Calculated properties

According to r2SCAN meta-GGA, Ag2BeSiSe4 (I-4) (remark: signs depend on the cell's orientation) has a r41^ion of -1.06 pm/V, a r63^ion of -0.64 pm/V, a r13^ion of -0.01 pm/V and a r51^ion of 0.32 pm/V.